compound & case & functional & remark & result \\
\hline
Ti-site Si in amorphous Ti₄₇N₃₃O₂₀ & averaged over sites & RPBE on r2SCAN geometries & not checked against measurements; a learned potential made the glass; some hops differ from the host atom's; sites were chosen for an easy hop of the host's atom & binding energy to a neighbouring Ti vacancy (positive if they attract) 0.63 eV; activation energy of the vacancy hop relative to Ti's own (barrier difference less binding) -0.78 eV \\
Ti-site Hf in amorphous TiN & averaged over sites & RPBE on r2SCAN geometries & not checked against measurements; a learned potential made the glass; sites were chosen for an easy hop of the host's atom & binding energy to a neighbouring Ti vacancy (positive if they attract) 0.18 eV; barrier to hop into a neighbouring Ti vacancy 1.60 eV; activation energy of the vacancy hop relative to Ti's own (barrier difference less binding) 0.30 eV \\
Ti-site Al in amorphous Ti₄₇N₃₃O₂₀ & averaged over sites & RPBE on r2SCAN geometries & not checked against measurements; a learned potential made the glass; some hops differ from the host atom's; sites were chosen for an easy hop of the host's atom & binding energy to a neighbouring Ti vacancy (positive if they attract) 0.27 eV; activation energy of the vacancy hop relative to Ti's own (barrier difference less binding) -0.80 eV \\
Ti-site Si in amorphous TiN & averaged over sites & r²SCAN & not checked against measurements; a learned potential made the glass; sites were chosen for an easy hop of the host's atom & binding energy to a neighbouring Ti vacancy (positive if they attract) 0.40 eV; barrier to hop into a neighbouring Ti vacancy 0.98 eV; activation energy of the vacancy hop relative to Ti's own (barrier difference less binding) -0.76 eV \\
Si on Ti's site in amorphous Ti42Si8N50 & mean over sites & r²SCAN & not checked against measurements; a learned potential made the glass; some hops differ from the host atom's; sites were chosen for an easy hop of the host's atom & binding energy to a neighbouring Ti vacancy (positive if they attract) 0.28 eV \\
Ti-site Bi in amorphous Ti₄₂C₁₇N₄₁ & averaged over sites & r²SCAN & not checked against measurements; a learned potential made the glass; some hops differ from the host atom's; sites were chosen for an easy hop of the host's atom & binding energy to a neighbouring Ti vacancy (positive if they attract) 1.23 eV; activation energy of the vacancy hop relative to Ti's own (barrier difference less binding) -1.94 eV \\
K on Ti's site in amorphous Ti42C17N41 & mean over sites & PBEsol on r2SCAN geometries & not checked against measurements; a learned potential made the glass; some hops differ from the host atom's; only 2 sites gave a value; sites were chosen for an easy hop of the host's atom & binding energy to a neighbouring Ti vacancy (positive if they attract) 1.24 eV \\
Ti-site Mo in amorphous TiSi & averaged over sites & r²SCAN & not checked against measurements; a learned potential made the glass; sites were chosen for an easy hop of the host's atom & binding energy to a neighbouring Ti vacancy (positive if they attract) -0.07 eV; barrier to hop into a neighbouring Ti vacancy 1.15 eV; activation energy of the vacancy hop relative to Ti's own (barrier difference less binding) 0.36 eV \\